First-principles data

Task: estimate the HSE06 on r2SCAN geometries result for a Ga atom (bonded to 4 O; 3.12 Å from the defect) at an O vacancy holding one H (charge +1; as H on metal; the missing O was bonded to 2 Ga and 1 Zn; nearest metals Zn at 1.7 Å, Ga at 1.8 Å, Ga at 3.1 Å, Ga at 3.3 Å and Ga at 3.3 Å) in amorphous Ga-Zn-O with Ga:Zn = 2:1 (remark: such values missed their lab check; a learned potential made the glass).
Answer: quadrupole coupling C_Q of ⁷¹Ga 15.2 MHz

Q: What does HSE06 on r2SCAN geometries give for a Ga atom (bonded to 6 O; 3.71 Å from the defect) at an O vacancy holding one H (charge -1; as H on metal; the missing O was bonded to 1 In and 2 Ga; nearest metals Ga at 1.7 Å, In at 1.9 Å, Ga at 2.1 Å, Ga at 3.1 Å and Ga at 3.6 Å) in amorphous In-Ga-O with In:Ga = 1:5 (remark: such values missed their lab check; a learned potential made the glass; metals trap two of the electrons, and in HSE06 such forms are almost never as stable as charge +1)?
A: The quadrupole coupling C_Q of ⁷¹Ga is -12.9 MHz.

Task: estimate the r2SCAN meta-GGA result for a Ga atom (bonded to 5 O at 1.87 to 2.02 Å) in non-crystalline Ga2O3 (sample 5, generated by quenching, no defect introduced) (remark: such values missed their lab check; a learned potential made the glass).
Answer: quadrupole coupling C_Q of ⁷¹Ga 11.5 MHz and field-gradient asymmetry η 0.59

Task: estimate the r2SCAN meta-GGA result for a Ga atom (bonded to 4 O; to 5 O without the defect; 2.28 Å from the defect) at an O vacancy (charge 0; the missing O was bonded to 2 Ga and 1 Zn; nearest metals Zn at 1.6 Å, Ga at 1.7 Å, Ga at 2.3 Å, Ga at 2.8 Å and Zn at 3.7 Å) in amorphous In-Ga-Zn oxide (In:Ga:Zn = 1:2:1) (remark: such values missed their lab check; a learned potential made the glass).
Answer: quadrupole coupling C_Q of ⁷¹Ga 21.9 MHz and field-gradient asymmetry η 0.19

Task: estimate the r2SCAN meta-GGA result for a Ga atom (bonded to 5 O; 3.61 Å from the defect) at an O vacancy holding two H (charge 0; as two H on metals; the missing O was bonded to 2 In and 1 Ga; nearest metals Ga at 1.9 Å, Ga at 2.7 Å, In at 2.9 Å, Ga at 3.2 Å and In at 3.3 Å) in amorphous In-Ga-O with In:Ga = 1:2 (remark: such values missed their lab check; a learned potential made the glass).
Answer: quadrupole coupling C_Q of ⁷¹Ga 23.1 MHz and field-gradient asymmetry η 0.59

Q: What does r2SCAN meta-GGA give for a Ga atom (bonded to 4 O; to 5 O without the defect; 2.34 Å from the defect) at an O vacancy with one H 2.8 Å away (charge -1; as H on metal; the missing O was bonded to 3 Ga; the metals nearest to the vacant site are Ga at 1.5 Å, Ga at 1.6 Å, Ga at 2.3 Å, Ga at 2.9 Å and Ga at 3.1 Å) in amorphous Ga-Zn-O with Ga:Zn = 5:1 (remark: such values missed their lab check; a learned potential made the glass; metals trap two of the electrons)?
A: The quadrupole coupling C_Q of ⁷¹Ga is 24.0 MHz and the field-gradient asymmetry η is 0.86.

Task: estimate the HSE06 on r2SCAN geometries result for a Ga atom (bonded to 4 O at 1.77 to 1.92 Å) in amorphous mixed oxide of indium, gallium and zinc in the atomic proportions 2:3:1 (sample 7, generated by quenching, no defect introduced) (remark: such values missed their lab check; a learned potential made the glass).
Answer: quadrupole coupling C_Q of ⁷¹Ga -27.4 MHz

Task: estimate the r2SCAN meta-GGA result for a Ga atom (bonded to 4 O; 3.55 Å from the defect) at an O vacancy (charge 0; the missing O was bonded to 1 In and 2 Ga; nearest metals Ga at 1.3 Å, In at 1.9 Å, Ga at 2.0 Å, Zn at 3.3 Å and Ga at 3.4 Å) in amorphous mixed oxide of indium, gallium and zinc in the atomic proportions 1:4:1 (remark: such values missed their lab check; a learned potential made the glass).
Answer: quadrupole coupling C_Q of ⁷¹Ga -16.8 MHz and field-gradient asymmetry η 0.36

Q: What does r2SCAN meta-GGA give for a Ga atom (bonded to 4 O; 3.86 Å from the defect) at an O vacancy holding two H (charge 0; as two H on metals; the missing O was bonded to 2 Ga and 1 Zn; nearest metals Ga at 1.8 Å, Zn at 2.0 Å, Zn at 3.0 Å, Zn at 3.1 Å and Ga at 3.2 Å) in amorphous Ga-Zn-O with Ga:Zn = 1:1 (remark: such values missed their lab check; a learned potential made the glass; includes a lasting rearrangement of the glass)?
A: The quadrupole coupling C_Q of ⁷¹Ga is 5.3 MHz and the field-gradient asymmetry η is 0.48.

Q: What does r2SCAN meta-GGA give for a Ga atom (bonded to 4 O at 1.80 to 1.89 Å) in amorphous mixed oxide of indium, gallium and zinc in the atomic proportions 2:1:3 (sample 6, generated by quenching, no defect introduced) (remark: such values missed their lab check; a learned potential made the glass)?
A: The quadrupole coupling C_Q of ⁷¹Ga is 17.1 MHz and the field-gradient asymmetry η is 0.76.

Q: What does r2SCAN meta-GGA give for a Ga atom (neighbours O at 1.83, 1.84, 1.92 and 2.01 Å; H at 1.79 Å; nearest metal Ga at 2.99 Å; 1.79 Å from the defect) at an O vacancy with one H 2.1 Å away (charge -1; as H on metal; the missing O was bonded to 1 In and 3 Zn; the metals nearest to the vacant site are Zn at 1.6 Å, Zn at 1.9 Å, In at 2.0 Å, Zn at 2.7 Å and Zn at 3.3 Å) in amorphous mixed oxide of indium, gallium and zinc in the atomic proportions 3:1:1 (remark: such values missed their lab check; a learned potential made the glass; it may ionize in a larger cell; metals trap two of the electrons, and in HSE06 such forms are almost never as stable as charge +1)?
A: The quadrupole coupling C_Q of ⁷¹Ga is -25.3 MHz and the field-gradient asymmetry η is 0.10.

Task: estimate the r2SCAN meta-GGA result for a Ga atom (bonded to 4 O; to 5 O without the defect; 2.52 Å from the defect) at an O vacancy (charge 0; the missing O was bonded to 1 In and 2 Ga; nearest metals In at 1.5 Å, Ga at 1.8 Å, Ga at 2.5 Å, Ga at 3.0 Å and Ga at 3.6 Å) in amorphous In-Ga-O with In:Ga = 1:1 (remark: such values missed their lab check; a learned potential made the glass).
Answer: quadrupole coupling C_Q of ⁷¹Ga -30.8 MHz and field-gradient asymmetry η 0.26